First-principles data

The (100) surface of Rb2NaMnF6 (I4/mmm) (5.9 Å film) was studied in HSE06, where its average nearest-neighbor distance equals 2.141 angstrom, its distance between the top and bottom atomic planes of the slab equals 5.281 angstrom and its minimum atomic pair distance r_min equals 1.815 angstrom.

the (110) Ti3MoNi2 surface (#123) (6.6-Å-thick slab) was studied in HSE06, where its computed VBM–CBM gap equals 0.00 eV.

Ca3Cu4Si2 (C2/m) was studied in SG4 (remark: doubtful: it includes the strain energy of another functional's geometry), where its formation energy from the elements equals -0.26 eV/atom.

Within r2SCAN, a selenium atom occupying a tellurium lattice site (Se_Te) in In4TeS3 (#6) (site fraction 1/4) is found to have a substitution energy E_sub of -0.65 eV.

Within r2SCAN, BaLa2Zn3 (#123) is found to have a formation energy from the elements of -0.27 eV/atom.

A free-standing 2D crystal of N2S3Cl2 (#4) (N = 2 layers) was studied in LDA, where its direction-averaged hole mass mh (harmonic mean) equals 1.933 m_e.

The (11-20) surface of FeCoNi2 (P-3m1) (3.7 Å film) was studied in r2SCAN, where its surface energy σ equals 2.43 J/m^2.

the (010) MnAlB surface (#12) (5.8-Å-thick slab) was studied in r2SCAN, where its magnetic moment equals 0.66 Bohr magnetons per atom.

An indium atom occupying a zinc lattice site (In_Zn) (site 3 of 3) in Sr2Pd4Zn5 (#69) (site fraction 1/15) was studied in HSE06, where its substitution energy E_sub equals 0.08 eV.

the (11-20) PbMn2Cl6 surface (#162) (9.7-Å-thick slab) was studied in r2SCAN, where its magnetic moment equals 1.11 Bohr magnetons per atom.

Mo substituting for Hf in HfZrV4 (F-43m) (1 in 4) was studied in PBEsol, where its density of states N(E) averaged over approximately EF ± 0.4 eV equals 1.646 states/eV per atom.

Within PBEsol+D3(BJ), a neutral missing iodine atom (V_I) in La2PbI2 (#164) (vs. pure elements, 35 atoms/cell) (remark: doubtful: it includes the strain energy of another functional's geometry) is found to have a ΔEf of 3.72 eV.

Zn substituting for Cu in HfCuSn (P31m) (1 in 9) was studied in PET-MAD-S 1.6 (machine-learned potential), where its substitution energy E_sub equals 0.35 eV.

Within LDA, the (101) MgTi surface (#129) (13.7-Å-thick slab) is found to have a density of states N(E) averaged over approximately EF ± 0.2 eV of 0.796 states/eV per atom.

Within r2SCAN+D3(BJ), a free-standing 2D crystal of O3-CoO2 (N = 4 layers) is found to have a work function Φ of 8.02 eV.

Within r2SCAN+SOC, a tin atom occupying an indium lattice site (Sn_In) in Ni2Au2In (#15) (site fraction 1/6) is found to have a density of states N(E) averaged over approximately EF ± 0.4 eV of 0.621 states/eV per atom.

TiCoGe (P63mc) was studied in PBEsol, where its bulk modulus K equals 167 GPa.

the (101) MgLa2P2 surface (#127) (10.6-Å-thick slab) was studied in r2SCAN, where its average nearest-neighbor distance equals 2.789 angstrom, its distance between the top and bottom atomic planes of the slab equals 9.647 angstrom and its minimum atomic pair distance r_min equals 2.637 angstrom.

the (100) ZrMn2B2 surface (#139) (11.8-Å-thick slab) was studied in PBEsol, where its surface energy σ equals 3.20 J/m^2.

the (110) Mg4ZnSn3 surface (#123) (9.1-Å-thick slab) was studied in rev-vdW-DF2 (remark: doubtful), where its density of states N(E) averaged over approximately EF ± 0.2 eV equals 0.271 states/eV per atom.

Within r2SCAN, the (100) FrLiMgTe2 surface (#119) (6.9-Å-thick slab) (remark: doubtful: the cells may differ in a second way, such as a distortion that only some of them made, so their differences needn't come from the stated change) is found to have an ionization potential (IP) of 4.39 eV.

A magnesium atom occupying a titanium lattice site (Mg_Ti) in Ti2PdAl8 (#123) (site fraction 1/8) was studied in r2SCAN, where its density of states N(E) averaged over approximately EF ± 0.4 eV equals 0.427 states/eV per atom.

Zr2TiNbN4 (#99) was studied in PBEsol, where its density of states N(E) averaged over approximately EF ± 0.2 eV equals 0.362 states/eV per atom, its Voigt–Reuss–Hill shear modulus equals 164.5 GPa, its Young's modulus (Voigt–Reuss–Hill average) equals 413.4 GPa, its elastic stiffness coefficient c11 equals 505.0 GPa, its elastic stiffness coefficient c12 equals 229.6 GPa and its elastic stiffness coefficient c13 equals 125.2 GPa.

A free-standing 2D crystal of InGaSe3 (#11) (N = 2 layers) was studied in HSE12, where its conduction band minimum below the vacuum level equals 4.57 eV.